Simulation summary

formula  space group  method  mean electron mass [electron masses]
InAlZnO4  R3m  r²SCAN+rVV10  0.28